Q: What does ωB97X-D3(BJ) give for gaseous SiMe2Br2⁻ (doublet, anion of: dibromodimethylsilane)?
A: The Si-C distance (center to ligand) is 1.893 Å, the Si-Br distance (center to ligand) is 2.497 Å, the Br-Si-Br angle is 158 degrees, the smallest Br-Si-C angle is 96 degrees, the largest Br-Si-C angle is 97 degrees and the C-Si-C angle is 107 degrees.